Computed values

r²SCAN on HSE06 geometries run on α-Al₂O₃, Ge-on-Al substitution (Ge_Al), charge 0, spin 1/2, about C3 symmetry, nucleus: Al with 6 O at 1.86 to 1.97 Å, 2.75 Å from the atom with the most spin (remark: this charge is never the stable one) finished: ²⁷Al quadrupolar coupling constant = 2.24 MHz, net spin within the atom's Voronoi cell = -0.001 electrons
r²SCAN on HSE06 geometries run on AlN, C in an interstitial position (Cᵢ), charge +1, spin 1/2, about Cs symmetry, nucleus: Al with 4 N at 1.85 to 1.91 Å, 1.91 Å from the atom with the most spin finished: ²⁷Al quadrupolar coupling constant = 16.1 MHz, net spin within the atom's Voronoi cell = 0.010 electrons